DFT results

Calculations on KNa₂N (No. 225) with r2SCAN meta-GGA yield a net spin moment of 0.00 μB/atom.
With r2SCAN0, we obtain for alpha-quartz SiO₂ (No. 154) a net spin moment of 0.00 μB/atom.
Calculations on RbAg₂Cl₃ (No. 71) with HSE06 hybrid DFT yield a net spin moment of 0.00 μB/atom.
With r2SCAN meta-GGA, we obtain for Li3RhO3 (P1) a net spin moment of 0.00 μB/atom.